Q: What does r²SCAN on HSE06 geometries give for Cu<sub>Ga</sub> in gallium(III) phosphide (charge 0, spin 1, about C3v symmetry, nucleus: Ga with 4 P at 2.34 to 2.37 Å, 3.9 Å from the atom with the most spin, mean of 3 alike) (remark: sensitive to the k-mesh; rough, as it's sensitive to the k-mesh; the isotropic part lacks core polarization; in a test radical the isotropic part was over 25% off the all-electron value)?
A: The ⁶⁹Ga isotropic hyperfine coupling is -16.8 MHz and the Ga-69 dipolar hyperfine constant A<sub>dip</sub> (A∥ = A<sub>iso</sub> + 2A_dip) is -0.59 MHz.

Task: estimate the LAK with a full core hole on r²SCAN geometries result for an O atom (neighbours Ga at 1.80 Å (which has 4 O), Zn at 1.88 Å (4 O), Ga at 2.02 Å (5 O)) in amorphous GaZnO_x (Ga/Zn = 2/1) (melt-quench model no. 1, without defects, 1 eV smearing, energy calibration from the experimental ZnO peak position) (remark: not checked against measurements; a learned potential made the glass).
Answer: O K-edge σ<sub>abs</sub> at peak 1 of 3 1.17 Mb, absolute height of the 2nd of 3 peaks in the oxygen K-edge absorption spectrum 0.65 Mb and σ<sub>peak</sub> (O K-edge XAS, peak 3 of 3) 0.51 Mb